First-principles data

## ferberite (FeO4W) (P2/c), (001) surface plane, 9.8 Å thick film
GGA-PBEsol results
net moment: 0.7 μB per atom

## fcc Ni(111) slab, 14.0 Å thick film
r²SCAN results
net moment: 0.7 μB per atom

## Mn3Pt(111) slab (Pm-3m), 8.3 Å thick film
GGA-PBEsol results
remark: doubtful
net moment: 0.1 μB per atom

## GeTaV (P-62m)
GGA-PBEsol results
net moment: 0.3 μB per atom

## Cr2F8MnZn(100) slab (C2/m), 6.8 Å thick film
r²SCAN+rVV10 results
remark: not the ground state
net moment: 1.1 μB per atom

## MgNi5, (010) film, about 11 Å thick, with Au for the outermost Ni
GGA-PBEsol results
net moment: 0.2 μB per atom

## Co3Fe4(0001) slab (R-3m), 11.3 Å thick film
HSEsol results
net moment: 2.5 μB per atom

## CoPt2(110) slab (I4/mmm), 3.8 Å thick film
HSE results
net moment: 1.1 μB per atom

## InPt2U2(100) slab (P4/mbm), 7.7 Å thick film
r²SCAN results
remark: not the ground state
net moment: 1.1 μB per atom

## MnSi6V2 (C222)
BEEF-vdW results
net moment: 0.1 μB per atom

## CoMgSc2 (P4/mmm)
r²SCAN results
net moment: 0.3 μB per atom

## WCo8 (I4/mmm), (001) surface, 7.0 Å film
r²SCAN results
net moment: 1.4 μB per atom

## Co2Fe3 (P4/mmm)
GAM results
net moment: 2.4 μB per atom

## Br6CsMnY(11-20) slab (P312), 7.0 Å thick film
EV93 results
net moment: 0.6 μB per atom

## CrNb(110) slab (Pm-3m), 6.5 Å thick film
LDA results
net moment: 0.5 μB per atom

## Fe3Mn3Ni4 (P4/mmm)
GGA-PBEsol results
remark: doubtful
net moment: 0.9 μB per atom

## IrO8RuSr4 (Cmmm)
BLYP results
net moment: 0.2 μB per atom

## F6MgMo (C2/m), ultrathin sheet, 1L
HSE03 results
net moment: 0.2 μB per atom

## VSiSb (P4/nmm), (100) surface, 8.8 Å film
MVS results
remark: doubtful
net moment: 0.2 μB per atom

## CoIr3Si2(110) slab (Pmc2_1), 6.9 Å thick film
HSEsol results
net moment: 0.3 μB per atom

## FeGe2MnY (I-4m2)
HSE results
net moment: 1.3 μB per atom

## V2CoNi2Si4 (P3m1), (11-20) surface, 7.5 Å film
GGA-PBEsol results
net moment: 0.3 μB per atom

## MgMnP (P4/nmm), (100) surface, 3.7 Å film
r²SCAN+SOC results
net moment: 1.3 μB per atom

## Pt3U(0001) slab (P6_3/mmc), 9.9 Å thick film
GGA-PBEsol results
net moment: 0.4 μB per atom

## Mn3NbTaTi (I4/mmm)
r²SCAN results
net moment: 0.1 μB per atom

## CoCuPt2(11-20) slab (R3m), 5.3 Å thick film
GGA-PBEsol results
net moment: 0.6 μB per atom

## FePd3 (I4/mmm), (100) surface, 5.8 Å film
HSE results
net moment: 1.1 μB per atom

## TaFeTe2 (P3m1), sheet, 3 layers
HSE06+D3(BJ) results
remark: doubtful: the cells may be in different spin or electronic states, so their differences needn't come from the stated change
net moment: 0.3 μB per atom

## CoMn3(110) slab (Fm-3m), 4.0 Å thick film
r²SCAN results
net moment: 3.6 μB per atom

## Fe2P2Sr(101) slab (I4/mmm), 3.6 Å thick film
LDA results
net moment: 0.7 μB per atom

## CoNi5 (Cmmm)
optB88-vdW results
net moment: 0.8 μB per atom

## FeNi3(100) slab (P4/nmm), 3.7 Å thick film
SOGGA results
net moment: 1.3 μB per atom